Calculated properties

reactant complex of the gas-phase ligand exchange SiH3N(CH3)2 + In(CH3)3 → SiH2(CH3)(N(CH3)2) + InH(CH3)2, calculated as a singlet / ωB97X-D3(BJ) / In-H distance (bond that the reaction forms): 3.38 Å / In-H Mayer bond order (bond that the reaction forms): 0.00
InF3(01-12), reaction In* + 3 F* + 3 Hdmae(g) → In vacancy + In(dmae)3(g) + 3 HF(g) (dmae = 2-dimethylaminoethoxide) at a top In atom (originally bonded to 6 F), 1.17 nm² cell / HSE06-D3(BJ)//r2SCAN+rVV10 (remark: r2SCAN+rVV10 missed its lab check on which materials etch) / overall reaction energy per atom removed: 4.07 eV
Ge(100)-(2×1):H with one H per dimer atom, etch step (*Ge)2(*GeH)GeCl + HCl(g) → (*Ge)(*GeH)GeCl2 + *GeH (HCl breaking the Ge-Ge back bond), lateral cell size: 1.28 nm² / r2SCAN+rVV10 (remark: not checked against measurements) / adsorption energy before reaction (negative if bound): -0.31 eV / reaction energy (from the separated reactants to the product): 0.13 eV
thermal ALD of Rh on Rh(111) from RhH(PF3)4, then O2, then CH3OH, doses: 10 Pa for 2 s then 100 Pa for 10 s then 100 Pa for 10 s, with 5 s purges / a mean-field microkinetic model on rev-vdW-DF2 (worse than guessing on published processes) (remark: this model missed its lab check; self-limited growth; the precursor alone deposits more if its residues can form a compound; not yet steady; growth that counts as self-limited may still rise with the dose) / net Rh growth per cycle (400 °C): 0.54 atoms/nm²
clean GaAs(110), reaction AsH2C(CH3)3(g) → AsHC(CH3)3* + H* (dissociative adsorption; AsHC(CH3)3 goes to the Ga atom and H to the As atom) at two top atoms that face each other across a trough (bare Ga and bare As), 1.35 nm² cell / RPBE//r2SCAN+rVV10 (remark: not checked against measurements) / adsorption energy before reaction (negative if bound): -0.07 eV / reaction energy (from the separated reactants to the product): 0.38 eV
gaseous Sc(NH2)(OiPr)2, name: amidodiisopropoxoscandium / PBE0-D3(BJ)//ωB97X-D3(BJ) (remark: not checked against measurements) / vertical ionization energy: 8.58 eV / adiabatic ionization energy: 8.02 eV / adiabatic electron affinity: 0.30 eV / anion vertical detachment energy: 0.50 eV
the transition state of the gas-phase protolysis Sc(acac)3 + HI → Sc(acac)2I + Hacac, singlet path, step 1 of 2; Hacac: acetylacetone (enol), acac: acetylacetonate / ωB97X-D3(BJ) / H-O distance (bond that the reaction forms): 1.30 Å / H-O Mayer bond order (bond that the reaction forms): 0.29
bare bixbyite In2O3(111), C atom (bonded to 2 H, C and S) of intact adsorbed EtSH, coverage 0.56 per nm² / r2SCAN on r2SCAN+rVV10 geometries (remark: at best metastable, as a reacted form is lower) / Bader charge of C (ground state): -0.10 e / Bader charge of C (with the core hole, counting its charge): -1.09 e / adsorbate's gain of Bader electrons with the core hole (which overstates the charge transfer): 0.20
hafnon (hafnium silicate), La–P complex (La_Hf–P_Si), charge -2, atom: O with 1 P at 1.57 Å, 1 Hf at 2.22 Å and 1 La at 2.34 Å, 1.5 Å from the defect / PBEsol ΔSCF on r2SCAN geometries (remark: such values missed their lab check) / core-level O 1s binding-energy shift (relative to the perfect crystal): -0.56 eV
amorphous In-Zn oxide (In:Zn = 5:1), O atom (bonded to 3 In and 1 Zn; 2.82 Å from the defect) at an O vacancy with one H 4.1 Å away (charge +1; as H on metal; the missing O was bonded to 4 In; the metals nearest to the vacant site are In at 2.2 Å, In at 2.3 Å, In at 2.5 Å, In at 2.7 Å and Zn at 2.9 Å) / DFT (r2SCAN) (remark: such values missed their lab check; a learned potential made the glass; the sign means little, as η is near 1) / quadrupole coupling C_Q of ¹⁷O: -1.93 MHz / field-gradient asymmetry η: 0.90
first-order saddle point on the gas-phase protolysis pathway from MoO₂(CH₃O)Cl + CH₃OH to MoO₂(CH₃O)₂ + HCl, via the spin-singlet route / ωB97X-D3(BJ) / H-Cl distance (forming bond): 1.49 Å / H-Cl Mayer bond order (forming bond): 0.60
single Ne atom on a freestanding 1H-MoSe₂ monolayer with one Se vacancy in the top surface, transition-state structure for through-plane transport / rev-vdW-DF2 on r2SCAN+rVV10 geometries (remark: bonds of the sheet break open; new bonds form within the sheet) / size of the largest atomic moment that opposes the main one (in its PAW sphere): 0.09 μB / size of the largest atomic moment (in its PAW sphere): 0.09 μB
H interstitial near SiO₂/Si(001) with 1.5% biaxial tension, 1.2 Å deep in the amorphous SiO₂ measured from interface #1, number of bonds: 1 to Si for charge +1 e, 1 to H for charge -1 e / DFT (r2SCAN) (remark: one site in one model; shallow levels aren't counted; includes a wider rearrangement of the stack) / stable charge across the gap of Si: 1 e
In-Ga-O in the amorphous phase (In:Ga at. ratio 2:1), In atom (bonded to 6 O; 3.34 Å from the defect) at an O vacancy holding two H (charge +2; as one H on metal and a hydroxyl; the missing O was bonded to 1 In and 2 Ga; nearest metals Ga at 1.8 Å, Ga at 2.0 Å, In at 2.6 Å, In at 3.3 Å and In at 3.3 Å) / HSE06 on r2SCAN geometries (remark: such values missed their lab check, which had only other elements; a learned potential made the glass; includes a lasting rearrangement of the glass) / quadrupole coupling C_Q of ¹¹⁵In: 129 MHz
boron nitride (F4̄3m), Ce at the B position / DD-RSH-CAM (remark: not converged with the cell's size; less sure for a partly filled d or f shell; not checked against measurements) / transition level above valence band (+1/0): 4.21 eV / transition level below conduction band (+1/0): 2.33 eV
solid Gd(C5HMe4)3 (C5HMe4 has SMILES Cc1c(C)c(C)[cH-]c1C), hypothetical molecular crystal isostructural with its yttrium counterpart, space group R3̄, 2 formula units per primitive cell / r2SCAN-D4//rev-vdW-DF2 (remark: the same calculation in rev-vdW-DF2 missed its lab check on differences between like compounds) / static sublimation energy (no vibrations): 133.9 kJ/mol / sublimation enthalpy at 298 K: 129.7 kJ/mol / D4 dispersion part of the static sublimation energy: 91.4 kJ/mol